Formula & Space group & Case & Functional & Formation energy [eV/atom] & experiment \\
\hline
IrLi2TeSe5 & P21/m & - & r²SCAN+rVV10 & -0.6 & - \\
Cu2Hg2SnO5 & P-1 & - & r²SCAN+rVV10 & -0.8 & - \\
FeCrTe5 & P21/c & - & r²SCAN+rVV10 & -0.2 & - \\
SnYbPb3SrTe6 & P3m1 & - & r²SCAN+rVV10 & -0.9 & - \\
cerium(III) vanadate & P21/c & - & DFT (r2SCAN) & -3.1 & - \\
Co2MnTa & Fm-3m & - & DFT (r2SCAN) & -0.3 & - \\
InYBa3Sb4 & C2/m & - & DFT (r2SCAN) & -1.1 & - \\
YInW2N6 & P21/c & - & DFT (r2SCAN) & -0.7 & - \\
Ba2HfNbTe6 & P1 & - & DFT (r2SCAN) & -1.3 & - \\
Sn2InCo & Cm & - & DFT (r2SCAN) & 0.0 & - \\
EuCs2O2 & P-1 & - & DFT (r2SCAN) & -2.0 & - \\
SnCu3S4 & Pmn21 & - & r²SCAN+rVV10 & -0.4 & - \\
lead monofluoride & R-3m & - & r²SCAN+rVV10 & -1.4 & - \\
CoZn2 & I4/mmm & - & DFT (r2SCAN) & 0.3 & - \\
HgCuO2 & C2/m & - & hybrid DFT (HSE06) & -0.5 & - \\
WNiCu2O5 & P-1 & - & r²SCAN+U & -1.4 & - \\
WCu3 & P-1 & - & DFT (r2SCAN) & 0.1 & - \\
NbZrAg3S5 & Cm & - & r²SCAN+rVV10 & -0.9 & - \\
TiRuO4 & P21/c & - & DFT (r2SCAN) & -2.2 & - \\
Fe2Ti & I4/mmm & - & DFT (r2SCAN) & -0.1 & Fe2Ti (P63/mmc): formation enthalpy -87.446 kJ/mol (298 K) \\
AlGe3N5 & C2/m & - & DFT (r2SCAN) & -0.4 & - \\
AlCo2La & Pmmn & - & DFT (r2SCAN) & -0.2 & - \\
InCr2Nb3 & P42/mmc & spin-unpolarized & DFT (r2SCAN) & 0.3 & - \\
Be4Ge5As6Te & F-43m & - & HSEsol & -0.2 & - \\
GaBa2K2Ge2 & Cmcm & - & DFT (r2SCAN) & -0.4 & - \\
ZrNiSe5 & P21/m & - & r²SCAN+rVV10 & -0.8 & - \\
WFeBa3N5 & Pmma & - & DFT (r2SCAN) & -0.8 & - \\
ordered LaFe2Ge1.5Si0.5 & Amm2 & - & DFT (r2SCAN) & -0.5 & - \\
ReCrO4 & P2/c & - & r²SCAN+U & -2.0 & - \\
VSbO4Se & P1 & - & r²SCAN+U+rVV10 & -1.8 & - \\
Ru2BaO5 & P-1 & - & DFT (r2SCAN) & -1.7 & - \\
Ir6AlPt2Cu3S16 & I-42m & - & hybrid DFT (HSE06) & -0.6 & - \\